Computed values

Task: estimate the binary-encounter-Bethe (BEB) theory on G0W0 levels//ωB97X-D3(BJ) result for gaseous RhCp(CO)(OH2) (name: aqua(carbonyl)(cyclopentadienyl)rhodium) (remark: not checked against measurements).
Answer: total electron ionization cross section at 50 eV 24.7 Å², total electron ionization cross section at 70 eV 26.0 Å², total electron ionization cross section at 100 eV 25.5 Å², total electron ionization cross section at 200 eV 20.6 Å², total electron ionization cross section at 500 eV 12.3 Å² and total electron ionization cross section at 1000 eV 7.48 Å²

Q: What does binary-encounter-Bethe (BEB) theory on G0W0 levels//ωB97X-D3(BJ) give for gaseous ZrMe (name: methylzirconium) (remark: not checked against measurements; a ground state's spin is unsure)?
A: The total electron ionization cross section at 50 eV is 11.0 Å², the total electron ionization cross section at 70 eV is 10.8 Å², the total electron ionization cross section at 100 eV is 9.87 Å², the total electron ionization cross section at 200 eV is 7.29 Å², the total electron ionization cross section at 500 eV is 4.08 Å² and the total electron ionization cross section at 1000 eV is 2.43 Å².

Task: estimate the binary-encounter-Bethe (BEB) theory on G0W0 levels//ωB97X-D3(BJ) result for gaseous W(CO)3(NH3) (name: amminetricarbonyltungsten) (remark: not checked against measurements).
Answer: total electron ionization cross section at 50 eV 19.3 Å², total electron ionization cross section at 70 eV 20.5 Å², total electron ionization cross section at 100 eV 20.1 Å², total electron ionization cross section at 200 eV 16.4 Å², total electron ionization cross section at 500 eV 9.83 Å² and total electron ionization cross section at 1000 eV 6.01 Å²

Task: estimate the binary-encounter-Bethe (BEB) theory on G0W0 levels//ωB97X-D3(BJ) result for gaseous NiH(iPr-amd) (name: (N,N'-diisopropylacetamidinato)hydridonickel) (remark: not checked against measurements).
Answer: total electron ionization cross section at 50 eV 27.3 Å², total electron ionization cross section at 70 eV 29.5 Å², total electron ionization cross section at 100 eV 29.4 Å², total electron ionization cross section at 200 eV 24.4 Å², total electron ionization cross section at 500 eV 14.9 Å² and total electron ionization cross section at 1000 eV 9.24 Å²

Task: estimate the binary-encounter-Bethe (BEB) theory on G0W0 levels//ωB97X-D3(BJ) result for gaseous Co(CO)2(NO)(NMe3) (name: dicarbonyl(nitrosyl)(trimethylamine)cobalt) (remark: not checked against measurements; spin-contaminated).
Answer: total electron ionization cross section at 50 eV 22.1 Å², total electron ionization cross section at 70 eV 24.3 Å², total electron ionization cross section at 100 eV 24.7 Å², total electron ionization cross section at 200 eV 21.1 Å², total electron ionization cross section at 500 eV 13.3 Å² and total electron ionization cross section at 1000 eV 8.30 Å²

Q: What does binary-encounter-Bethe (BEB) theory on Hartree-Fock orbitals with an ωB97M-V threshold give for gaseous W(CO)5(PMe3) (name: pentacarbonyl(trimethylphosphine)tungsten) (remark: not checked against measurements)?
A: The total electron ionization cross section at 50 eV is 27.4 Å², the total electron ionization cross section at 70 eV is 29.7 Å², the total electron ionization cross section at 100 eV is 29.6 Å², the total electron ionization cross section at 200 eV is 24.3 Å², the total electron ionization cross section at 500 eV is 14.6 Å² and the total electron ionization cross section at 1000 eV is 8.98 Å².

Task: estimate the binary-encounter-Bethe (BEB) theory on G0W0 levels//ωB97X-D3(BJ) result for gaseous SiF (name: fluorosilylidyne radical) (remark: not checked against measurements).
Answer: total electron ionization cross section at 50 eV 4.50 Å², total electron ionization cross section at 70 eV 4.66 Å², total electron ionization cross section at 100 eV 4.49 Å², total electron ionization cross section at 200 eV 3.57 Å², total electron ionization cross section at 500 eV 2.13 Å² and total electron ionization cross section at 1000 eV 1.30 Å²

Q: What does binary-encounter-Bethe (BEB) theory on G0W0 levels//ωB97X-D3(BJ) give for gaseous Ni(CO)3(py) (name: tricarbonyl(pyridine)nickel) (remark: not checked against measurements)?
A: The total electron ionization cross section at 50 eV is 23.7 Å², the total electron ionization cross section at 70 eV is 26.1 Å², the total electron ionization cross section at 100 eV is 26.5 Å², the total electron ionization cross section at 200 eV is 22.7 Å², the total electron ionization cross section at 500 eV is 14.4 Å² and the total electron ionization cross section at 1000 eV is 9.02 Å².

Task: estimate the binary-encounter-Bethe (BEB) theory on G0W0 levels//ωB97X-D3(BJ) result for gaseous GaMe(OSiMe3) (name: methyl(trimethylsiloxo)gallium) (remark: not checked against measurements).
Answer: total electron ionization cross section at 50 eV 20.3 Å², total electron ionization cross section at 70 eV 21.4 Å², total electron ionization cross section at 100 eV 20.7 Å², total electron ionization cross section at 200 eV 16.5 Å², total electron ionization cross section at 500 eV 9.83 Å² and total electron ionization cross section at 1000 eV 6.04 Å²

Q: What does binary-encounter-Bethe (BEB) theory on G0W0 levels//ωB97X-D3(BJ) give for gaseous Cr(CO)5(N2) (name: pentacarbonyl(dinitrogen)chromium) (remark: not checked against measurements)?
A: The total electron ionization cross section at 50 eV is 19.1 Å², the total electron ionization cross section at 70 eV is 21.4 Å², the total electron ionization cross section at 100 eV is 22.0 Å², the total electron ionization cross section at 200 eV is 19.0 Å², the total electron ionization cross section at 500 eV is 12.0 Å² and the total electron ionization cross section at 1000 eV is 7.49 Å².